Computed values

| Formula | Space group | Method | Debye temperature from elastic wave velocities [K] |
|---|---|---|---|
| Bi2Cd6Ti15As | Fmmm | DFT (PBEsol) | 296.4 |